## 3C-SiC (F-43m), interstitial Cu, charge +1
hybrid DFT (HSE06) results
interatomic separation r(Cu-C) for the 4 C atoms closest to Cu: 1.96 angstrom
Cu–C bond-stretching force constant (4 nearest C neighbours): 10.1 eV/Å²
interatomic separation r(Cu-Si) for the 6 Si atoms closest to Cu: 2.29 angstrom
Cu–Si bond-stretching force constant (6 nearest Si neighbours): 6.0 eV/Å²